First-principles data

Formula & Symmetry & Case & Functional & Remark & Result \\
\hline
Ti3Ta3Si4 & Amm2 & - & DFT (PBEsol) & - & lowest optical phonon at the zone centre (negative if imaginary) 89.35 cm⁻¹; electron-phonon coupling constant λ 0.224; electrons' mean free path at 300 K 10.83 nm \\
PbMgC2O6 & R-3 & on the lattice of BaMgC2O6 & HISS & - & lowest optical phonon at the zone centre (negative if imaginary) 72.93 cm⁻¹ \\
B₂N₂NiY₂Zn & P-4m2 & - & MACE-MPA-0 (machine-learned potential) & - & lowest optical phonon at the zone centre (negative if imaginary) 104.2 cm⁻¹ \\
AlB2-type NbB2 & P6/mmm & - & vdW-DF3-opt2 & - & lowest optical phonon at the zone centre (negative if imaginary) 420.4 cm⁻¹ \\
BaSi₂ & P6/mmm & +1% [11-20] uniaxial strain, lateral dimensions fixed & DFT (LDA) & - & lowest optical phonon at the zone centre (negative if imaginary) -76.32 cm⁻¹ \\
Al₃NbZn₂ & P4/mmm & - & DFT (PBEsol) & - & lowest optical phonon at the zone centre (negative if imaginary) 26.29 cm⁻¹ \\
CaO₄Y₂ & Cmcm & - & DFT (PBEsol) & - & lowest optical phonon at the zone centre (negative if imaginary) 31.29 cm⁻¹; mean electronic relative permittivity 4.215; long-wavelength refractive index (mean over directions) 2.053 \\
CdCs₂O₄Zr & I-4 & - & DFT (r2SCAN) & - & lowest optical phonon at the zone centre (negative if imaginary) 56.20 cm⁻¹ \\
Fe₂Ga₂S₅ & P-3m1 & - & r2SCAN+rVV10 & not the ground state & lowest optical phonon at the zone centre (negative if imaginary) -413.4 cm⁻¹ \\
AgCLu₂ & R-3m & - & MACE-MPA-0 (machine-learned potential) & - & lowest optical phonon at the zone centre (negative if imaginary) 68.83 cm⁻¹ \\
AsGeSe & Pnna & under uniaxial strain of +2.25% in the [010] direction & PET-OMat-S+D3(BJ) (machine-learned potential) & - & lowest optical phonon at the zone centre (negative if imaginary) 18.44 cm⁻¹ \\
HgP₂ & I4₁22 & - & DFT (PBEsol) & - & lowest optical phonon at the zone centre (negative if imaginary) 21.02 cm⁻¹ \\